First-principles data

When Ru3La2Ge5 (space group Ibam, no. 72) is calculated with r2SCAN meta-GGA, the magnetic moment per atom is 0.0 μ_B/atom.
We ran r2SCAN meta-GGA on arsenopyrite-type FeSbS and found that its magnetic moment per atom is 0.0 μ_B/atom.
When Re3SiAs6 (space group I4/mmm, no. 139) is calculated with r²SCAN+rVV10, the magnetic moment per atom is 0.0 μ_B/atom.
When CuNbI2Cl6 (space group Cm) is calculated with r²SCAN+rVV10, the magnetic moment per atom is 0.0 μ_B/atom.
When RuPS (space group P21/c) is calculated with r2SCAN meta-GGA, the magnetic moment per atom is 0.0 μ_B/atom.
When Zr2CsSe6 (space group Immm, no. 71) is calculated with r2SCAN meta-GGA, the magnetic moment per atom is 0.0 μ_B/atom.
We ran DFT (PBE) on OH3F (space group R3m, no. 160) and found that its magnetic moment per atom is 0.0 μ_B/atom.
When Tl2ThF6 (space group P-62m) is calculated with optB86b-vdW, the magnetic moment per atom is 0.0 μ_B/atom.
When CsRuP2O8 (space group P-3, no. 147) is calculated with r2SCAN meta-GGA, the magnetic moment per atom is 0.0 μ_B/atom.
We ran DFT-LDA on SnPb2Sm (space group P4/mmm, no. 123) (remark: 4f moments left out) and found that its magnetic moment per atom is 0.0 μ_B/atom.
We ran r²SCAN+U on MnK2P2O7 (space group P1, no. 1) and found that its magnetic moment per atom is 0.0 μ_B/atom.
We ran r²SCAN+rVV10 on La2O(CN2)2 (space group C2/c) and found that its magnetic moment per atom is 0.0 μ_B/atom.